{"formula": "decomposition of adsorbed CCHC to adsorbed CHC and adsorbed atomic carbon on the Ru(10-11) surface", "xc": "RPBE//rev-vdW-DF2", "activation barrier relative to the adsorbed reactant [eV]": 0.32}
{"formula": "dissociation of adsorbed SiHCl into adsorbed SiCl and H on Mo/Si-terminated tetragonal MoSi2(110)", "xc": "optB88-vdW//rev-vdW-DF2", "remark": "the same calculation in rev-vdW-DF2 missed its lab check; the path may rise further; the barrier may be far too high, as the path may not begin at the reactant's lowest pose; only an estimate, as no saddle converged", "activation barrier relative to the adsorbed reactant [eV]": 0.47}
{"formula": "elementary step BN* → B* + N* on the Ru/Si-terminated (110) surface of RuSi in the CsCl structure", "xc": "rev-vdW-DF2", "remark": "this method missed its lab check; the surface itself rearranges; only an estimate, as no saddle converged", "activation barrier relative to the adsorbed reactant [eV]": 1.37}
{"formula": "the reaction CHCHNH2* → CHCHNH* + H* on Si-terminated NiSi2(111)", "xc": "r²SCAN+rVV10//rev-vdW-DF2", "remark": "the same calculation in rev-vdW-DF2 missed its lab check", "activation barrier relative to the adsorbed reactant [eV]": 0.80}
{"formula": "the reaction SiF2N(CH3)2* → SiFN(CH3)2* + F* on Si-terminated C54-TiSi2(111)", "xc": "rev-vdW-DF2", "remark": "this method missed its lab check", "activation barrier relative to the adsorbed reactant [eV]": 0.85}
{"formula": "the reaction Ta(NH)I2* → TaNI2* + H* on N-terminated ε-TaN(10-11)", "xc": "rev-vdW-DF2", "remark": "this method missed its lab check", "activation barrier relative to the adsorbed reactant [eV]": 1.02}
{"formula": "bond-breaking step that turns adsorbed CH3CH(CH3)NH2 into adsorbed CH3CH(CH3)NH plus hydrogen adatom on Al/Ni-terminated NiAl(110)", "xc": "rev-vdW-DF2", "remark": "this method missed its lab check", "activation barrier relative to the adsorbed reactant [eV]": 1.07, "E_TS relative to the gas-phase reactant [eV]": -0.08}
{"formula": "the reaction AlH(CH3)Cl* → AlH(CH3)* + Cl* on Al-terminated Al3Ti(110)", "xc": "rev-vdW-DF2", "remark": "this method missed its lab check; the top lies below the separated reactants or products", "activation barrier relative to the adsorbed reactant [eV]": 0.21, "E_TS relative to the gas-phase reactant [eV]": -1.58}
{"formula": "Al(CH3)3Cl* fragmentation step giving Al(CH3)2Cl* + CH3* on an Rh(111) slab", "xc": "r²SCAN+rVV10//rev-vdW-DF2", "remark": "the same calculation in rev-vdW-DF2 missed its lab check; a pose with a barely broken bond is lower; an earlier saddle may be higher; the slab's lower magnetic state isn't used", "activation barrier relative to the adsorbed reactant [eV]": 0.12}
{"formula": "the reaction CH3NH2* → CH3* + NH2* on Mo(321)", "xc": "RPBE//rev-vdW-DF2", "activation barrier relative to the adsorbed reactant [eV]": 1.27, "E_TS relative to the gas-phase reactant [eV]": 0.48}
{"formula": "splitting of SiI3CH2CHCH2* into CH2CHCH2* + SiI3* on the mixed cobalt/silicon-terminated CoSi(100) surface", "xc": "r²SCAN+rVV10//rev-vdW-DF2", "remark": "the same calculation in rev-vdW-DF2 missed its lab check; a lower path, on which other bonds change too, may exist; the slab's lower magnetic state isn't used", "activation barrier relative to the adsorbed reactant [eV]": 1.29, "E_TS relative to the gas-phase reactant [eV]": -1.37}
{"formula": "cleavage of one H atom from adsorbed CH2CCHC(CH2)O to form CH2C(O)CHCCH* and H* on the Sc/Si termination of ScSi(010) (axes chosen so that c < a < b)", "xc": "optB88-vdW//rev-vdW-DF2", "remark": "the same calculation in rev-vdW-DF2 missed its lab check", "activation barrier relative to the adsorbed reactant [eV]": 1.20}
{"formula": "bond-breaking step that turns adsorbed CH2CHCCH into adsorbed CH2CHCC plus hydrogen adatom on Al/Co-terminated CoAl(110)", "xc": "RPBE//rev-vdW-DF2", "activation barrier relative to the adsorbed reactant [eV]": 0.91, "E_TS relative to the gas-phase reactant [eV]": -0.94}
{"formula": "cyclo[CH(SiI2)CHCHCHCH]* → Cp* + SiI2* on Ni-terminated δ-Ni2Si(100) (* = adsorbed, axes b < a < c)", "xc": "optB88-vdW//rev-vdW-DF2", "remark": "the same calculation in rev-vdW-DF2 missed its lab check", "activation barrier relative to the adsorbed reactant [eV]": 1.15}
{"formula": "reaction Ir(acac)* → Ir* + acac* on Ir(111)", "case": "acac: acetylacetonate", "xc": "rev-vdW-DF2", "remark": "this method missed its lab check", "activation barrier relative to the adsorbed reactant [eV]": 1.24}
{"formula": "elementary step Ni(CH3C(O)CHC(CH2)O)(acac)_ad → Ni(acac)_ad + CH3C(O)CHC(CH2)O_ad on the Ni/Si-terminated (111) face of NiSi", "case": "acac: acetylacetonate", "xc": "rev-vdW-DF2", "remark": "this method missed its lab check; close to its periodic image, so may depend on the cell's size; the surface itself rearranges; the barrier may be too low, as DFT didn't follow the whole path", "activation barrier relative to the adsorbed reactant [eV]": 0.63}